Computed values

Formula  Space group  Case  Functional  Remark  Result
baddeleyite-type HfO2  -  defect pair of a scandium atom occupying a hafnium lattice site and copper in an interstitial position, charge -1, spin 1/2, about C1 symmetry, nucleus: O with 1 Cu at 1.94 Å, 2 Hf at 2.09 to 2.13 Å and 1 Sc at 2.14 Å, 1.94 Å from the atom with the most spin  r2SCAN on HSE06 geometries  this charge is never the stable one; in a test radical the isotropic part was over 25% off the all-electron value  ¹⁷O Fermi contact term -29.2 MHz; anisotropic ¹⁷O hyperfine coupling constant b (A∥ = a + 2b) -11.5 MHz
α-quartz GeO2  -  iron hopping between interstitial positions, path: the lowest for long-range travel along one line, charge +3  r²SCAN  the supercell may bias an open shell's anisotropy; not checked against measurements  lowest principal component of the activation elastic dipole tensor, transition state minus the orientation average of the ground state (positive if the crystal expands) -3.5 eV; intermediate principal value of the saddle-point elastic dipole tensor relative to the orientation-averaged ground state (positive = expansive) -1.2 eV; largest eigenvalue of ΔPij = Pij(saddle) − ⟨Pij(ground state)⟩ averaged over orientations (positive for lattice expansion) 5.4 eV
α-Al2O3(0001) hydroxylated to 15.3 bridging OH/nm²  -  reaction O-H* + (O)2GaEt* → (O)3Ga* + C2H6 (later ligand exchange; following O-H* + GaEt3 → O-GaEt2* + C2H6 and then O-H* + O-GaEt2* → (O)2GaEt* + C2H6; the grafted Ga is bonded to two O and one OH of the surface), lateral cell size 1.37 nm²  transition-state theory on RPBE//r2SCAN+rVV10  r2SCAN+rVV10 missed its lab check on barriers  log10 of the first-order rate constant for barrier crossing in 1/s at 100 °C -7.9; log10 of the first-order rate constant for barrier crossing in 1/s at 200 °C -3.5; log10 of the first-order rate constant for barrier crossing in 1/s at 300 °C -0.7; log10 of the first-order rate constant for barrier crossing in 1/s at 400 °C 1.4
wurtzite AlN  P63mc, #186  defect pair of a gallium atom occupying an aluminum lattice site and a nitrogen interstitial, most stable configuration of each charge state  r²SCAN  not checked against measurements  relaxation volume in charge state +3 with the Fermi level at the valence band maximum 16.6 Å3; V_rel (q = +3, EF = CBM) 36.9 Å3; strain derivative of the defect formation energy, dE_f/dε, for biaxial tension in the (001) plane, q = +3, EF at the VBM -67 meV/%; rate of change of the formation energy with uniaxial-stress tensile strain along [100], q = +3, Fermi energy at the valence band edge, lowest value over orientations -27 meV/%; maximum strain derivative of the defect formation energy over orientations, uniaxial tension along [100], charge state +3, Fermi level at the VBM -19 meV/%
1L MgBr2 on 1L HfSe2 with parallel alignment and AbC-AbC stacking order  -  anion positions in capital letters, lowest plane first, strained to remove the lattice mismatch  LDA  not checked against measurements  valence-band maximum (VBM) vs. vacuum above the slab -5.500 eV; conduction band minimum relative to the top vacuum level -5.104 eV
SiMe3(NHSiMe3) adsorbed on a free monolayer of WSe2  -  molecularly adsorbed at 0.66 per nm²  r2SCAN+rVV10  -  min. nonbonded d(H···Se), H in adsorbate, Se in surface 2.96 angstrom
amorphous In-Zn oxide (In:Zn = 5:1)  -  In atom (neighbours O at 2.12, 2.17, 2.18, 2.26 and 2.31 Å; H at 1.94 Å; nearest metal Zn at 3.22 Å; 1.94 Å from the defect) at interstitial H (charge -1; as H on metal; nearest metals In at 1.9 Å, In at 2.0 Å, In at 2.9 Å, In at 3.1 Å and In at 3.3 Å)  HSE06 on r2SCAN geometries  such values missed their lab check, which had only other elements; a learned potential made the glass; usually not the lowest form at this charge; includes a lasting rearrangement of the glass  ¹¹⁵In C_Q 188 MHz; η (EFG) 0.59
EtCp adsorbed on Ni/Si-terminated NiSi(111) precovered with 1.9 (EtCp) per nm²  -  lateral cell area: 1.54 nm²  r2SCAN+rVV10//rev-vdW-DF2  the same calculation in rev-vdW-DF2 missed its lab check on clean surfaces  E_form using CH4 gas and H2 gas as references 6.07 eV
product complex of the gas-phase protolysis Rh(CH2CHCHCH2)Cp + HCl → Rh(CH2CHCHCH2)Cl + CpH  -  total electron spin 0  ωB97M-V//ωB97X-D3(BJ)  not checked against measurements  ΔH_298 with respect to the isolated reactants -3.4 kJ mol⁻¹
SnF4(001)  -  reaction Sn(CF3COO)2* + F* + CF3COOH(g) → Sn(CF3COO)3* + HF(g) at a top Sn atom (originally bonded to 6 F), A = 1.65 nm² per surface cell  HSE06-D3(BJ)//r2SCAN+rVV10  not checked against measurements; a state may be metastable  ΔE_rxn for the ligand-uptake step 0.30 eV
O in-diffusion at Al-terminated RuAl(100)  -  initial state: most stable surface site, final state: most stable subsurface site down to 2.15 Å, moving atom: the most weakly adsorbed of 7 O per cell (9.8 nm⁻²), others remain adsorbed  BEEF-vdW + harmonic transition-state theory on rescaled rev-vdW-DF2 geometries and vibrations  not checked against measurements; the layer reconstructs the surface, and other reconstructions may be lower; a whole plane shifted sideways, so it may depend on the slab's size; rough, as the saddle is mainly a motion of other atoms; the saddle leads to a state with another adatom moved  log₁₀ k (T = 200 °C, k in s⁻¹) 1.3; log₁₀ k (T = 300 °C, k in s⁻¹) 3.4; log₁₀ k (T = 400 °C, k in s⁻¹) 4.9
interstitial H near the interface of orthorhombic Hf0.5Zr0.5O2(100) on amorphous SiO2  -  6.2 Å into the orthorhombic Hf0.5Zr0.5O2 from interface 2, bonded to 1 O at charge +1, bonded to 1 Hf + 1 Zr at charge -1, Fermi level at the VBM of orthorhombic Hf0.5Zr0.5O2, against H2 molecules  HSE06  one site in one model; not checked against measurements  E^f (q = -1) 5.02 eV
GaN (P63mc) with Zr on 6.25% of the Ga sites (2.7×10²¹ cm⁻³)  -  periodic array of neutral dopants, at the undoped r2SCAN lattice, no spin-orbit coupling  TASK on r2SCAN geometries  not checked against measurements; dopant states pin the Fermi level, so the carrier count is an estimate  mean energy of the lowest minority-spin Zr d level in the conduction band above the valence band edge 5.09 eV; bottom of the lowest minority-spin Zr d level in the conduction band, above the valence band edge 4.93 eV; top of the lowest spin-minority Zr d-derived band in the CB, measured from the VBM 5.15 eV; fractional occupation of the lowest minority-spin Zr d level in the CB 0.0 %; localisation on the Zr atom of the lowest minority-spin Zr d band in the conduction band 66 %
wurtzite ZnO  -  defect pair of a copper atom occupying a zinc lattice site and a nitrogen atom occupying an oxygen lattice site, charge -1, C3v symmetry, local vibrational mode: the 2nd highest of 2, degenerate  r²SCAN  its lab check passed, but had no case like this; may lie within the host's longitudinal optical band  harmonic frequency ω 612 cm^-1; localised-mode wavenumber in the harmonic approximation for ¹⁵N rather than ¹⁴N on the defect's N site 596 cm^-1
gaseous Fe(CO)4(PF3)⁻  -  doublet, anion of: tetracarbonyl(trifluorophosphine)iron  ωB97X-D3(BJ)  the ion is at best metastable  minimum center–ligand bond length r(Fe–C) 1.773 angstrom; max. central atom-ligand distance d(Fe-C) 2.064 angstrom; Fe–P interatomic distance 2.074 angstrom; minimum bond angle θ(C–Fe–C) 85 °; largest C–Fe–C bond angle 179 °; smallest ∠(C–Fe–P) 87 °
α-Ge  -  substitutional strontium impurity, charge state -2, off-site Sr (interstitial–vacancy-like), free-carrier scattering neglected, defect concentration 1×10²⁰ cm⁻³, 300 K, RTA  r2SCAN + T-matrix and Boltzmann transport  this method missed its lab check on dopants that give free carriers; rough, as an atom is too loosely held to be harmonic  frequency at which the cumulative κL reaches 50% of its total 1.1 THz; phonon mean free path Λ corresponding to a normalized cumulative thermal conductivity of 50% 190 nm
Σ59 (553)[1-10] symmetric tilt grain boundary in fcc Cu  -  0 K tensile test normal to the GB at fixed cross section, bicrystal model with 50 sites, 2.5 Å smallest width and 12 Å GB spacing, plane waves up to 450 eV, elongation relative to the clean bicrystal, tension positive  GGA-PBEsol  -  stress along the loading direction at 0% strain 0.2 GPa; stress along the loading direction at 3% strain 5.9 GPa; stress along the loading direction at 6% strain 9.8 GPa; stress along the loading direction at 9% strain 13.1 GPa; stress along the loading direction at 12% strain 15.3 GPa; stress along the loading direction at 15% strain 17.5 GPa
a-SiOₓ (x = 1.5, Si44O66 model)  -  reaction Si-Si + HCl → Si-Cl + H-Si of one molecule with one Si-Si bond, one bond selected for low TS energy, r = 2.38 Å, CN(attacked Si) = 3 O + 1 Si, CN(leaving Si) = 2 O + 2 Si, angles to the bond at the leaving atom 108°, 108° and 115°  transition-state theory on r2SCAN+rVV10  not checked against measurements; the glass is a bond-switching model; other bonds change too; the highest of 2 saddles; no tunnelling or back reaction  log10 of the attempt frequency in s⁻¹ at 25 °C, including the zero-point energy factor 13.2; log10 of the rate constant in s⁻¹ from the pre-reaction complex at 400 °C 4.1; log₁₀ k_eff (effective rate per bond in s⁻¹, equilibrium with 1 bar gas, 400 °C) 0.1; log10 of the attempt frequency in s⁻¹ at 400 °C, including the zero-point energy factor 12.7; log10 of the rate constant in s⁻¹ from the pre-reaction complex at 900 °C 7.6; log₁₀ k_eff (effective rate per bond in s⁻¹, equilibrium with 1 bar gas, 900 °C) 2.7
gaseous SnH3I  -  name: trihydridoiodotin  binary-encounter-Bethe (BEB) theory on G0W0 levels//ωB97X-D3(BJ)  not checked against measurements  σ_ion (total, electron impact, 70 eV) 10.8 Å²; σ_ion (total, electron impact, 100 eV) 9.80 Å²; σ_ion (total, electron impact, 200 eV) 7.00 Å²; σ_ion (total, electron impact, 500 eV) 3.79 Å²; σ_ion (total, electron impact, 1000 eV) 2.22 Å²
gas-phase dissociative ionization e⁻ + SeH(NEt2) → SeH⁺ + NEt2 + 2 e⁻  -  -  B2GP-PLYP-D3(BJ)//ωB97X-D3(BJ)  not checked against measurements  thermochemical onset at 0 K 11.71 eV
MgZn3Se4  P-43m, #215  lithium atom occupying a magnesium lattice site, atomically ordered alloy  DD-RSH-CAM  -  dNN(Li–Se) at q = +1 2.34 angstrom; magnitude of the Li displacement from its lattice site for defect charge +1 0.43 angstrom
Pb at the coincidence interface of Mo(001) with TiN(001)  -  one solute atom per 0.79 nm², matched at 8:9 surface cells, rotated by 45°, TiN strained by -0.7% and -0.7%  r²SCAN  not checked against measurements; an idealized interface, with no sites tried inside the TiN  surface segregation energy, substitutional solute in bulk Mo to the TiN fracture surface, negative if bound -1.58 eV
V_N–S complex near the Al2O3/GaN(0001) interface  -  1.5 Å inside GaN from interface 1, Al2O3/GaN on the (0001) Ga face  HISS  one site in one model; one charge is only metastable; its depth differs with its charge; the same calculation in HSE06 missed its lab check  (+1/-1) charge transition level above the VBM of GaN 4.67 eV
non-crystalline In–Ga–Zn oxide with [In]:[Ga]:[Zn] = 3:1:1  -  O atom (bonded to 3 In and 1 Zn at 1.97 to 2.24 Å), pristine structure from quench run 8  r²SCAN  such values missed their lab check; a learned potential made the glass  NQCC C_Q for ¹⁷O -1.61 MHz; η (EFG) 0.79
AlH(N(CH3)3) adsorbed on Al/Cu-terminated θ-CuAl2(101)  -  -  rev-vdW-DF2  this method missed its lab check  formation energy referenced to solid Al and gas-phase CH4, NH3 and H2 1.42 eV
bare r-SnO2(110) (rutile phase)  -  Cl atom (bonded to Sn of the surface) of reacted SiMe3Cl (split into C3H9Si (on O) and Cl (on Sn)), surface coverage 0.78 nm⁻²  PBEsol ΔSCF on r2SCAN+rVV10 geometries  not checked against measurements; other products may be lower  ΔBE(Cl 2p3/2) relative to gas-phase (CH3)3SiCl (Cl bonded to Si) -1.15 eV
GaN(10-10) passivated with one NH2 group on every outermost Ga and one H atom on every outermost N  -  band of the antisymmetric C-H stretch of CH3 bonded to Si (6 modes per cell) at the reacting site after the step N-H* + SiMe3(NMe2) → N-SiMe3* + HNMe2, A_cell = 1.0 nm²  rev-vdW-DF2  not checked against measurements; the product may have lower forms  surface-normal component of the infrared intensity per cell 19 km/mol
insertion channel of the gas-phase GeH2 + SiCl(CH3)3 reaction leading to CH3Si(CH3)2GeH2Cl  -  -  ωB97X-D3(BJ)  -  entropy of the singlet transition state relative to the separated reactants at 298 K and 1 bar -162.7 J/(mol K); ZPE correction to the singlet barrier height measured from the isolated reactants 10.6 kJ mol⁻¹
TiC  Fm-3m, #225  dissolved V, rich limits from the elemental reference phases or the onset of spontaneous vacancy formation, neglecting secondary compound phases  RPBE on r2SCAN geometries  not checked against measurements  equilibrium activation energy for diffusion by the interstitial mechanism, relative to its most stable site (Ti-rich limit) 7.96 eV; equilibrium activation energy for diffusion by the interstitial mechanism, relative to its most stable site (C-rich limit) 8.46 eV
OH-terminated amorphous SiO2 (4.1 OH nm⁻²)  -  band of the symmetric Si-Cl stretch of Cl bonded to Si (mixed with the skeletal bend at Si bonded to C, two Cl and O; one mode per cell) at the reacting site before the step O-H* + O-Si(nPr)Cl2* → (O)2Si(nPr)Cl* + HCl (earlier: Si(nPr)Cl3 binds at O-H and loses Cl as HCl), A_cell = 1.5 nm²  GGA-PBEsol  not checked against measurements; one small patch, and a learned potential made the glass; less sure, as it couples to atoms that were held  surface-normal component of the infrared intensity per cell 30 km/mol
Cd-doped InAlP2 (P-4m2, 3.12% of In sites substituted, 3.4×10²⁰ cm⁻³)  -  atomically ordered alloy, neutral dopants on a regular lattice, r2SCAN cell of the dopant-free crystal, SOC off  TASK on r2SCAN geometries  not checked against measurements  E_VBM − EF of the pure host at equal hole concentration with a homogeneous compensating background charge 0.155 eV
a-InGaZnO4 obtained at a quenching rate of 3 K ps⁻¹  -  Zn atom (bonded to 3 O; 3.97 Å from the defect) at interstitial H (charge -1; as a hydroxyl; nearest metals Ga at 2.4 Å, Ga at 2.4 Å, Zn at 2.6 Å, Ga at 3.2 Å and Ga at 3.3 Å)  HSE06 on r2SCAN geometries  such values missed their lab check; a learned potential made the glass; it may ionize in a larger cell; metals trap two of the electrons, and in HSE06 such forms are almost never as stable as charge +1  ⁶⁷Zn NMR quadrupolar coupling parameter C_Q 52.5 MHz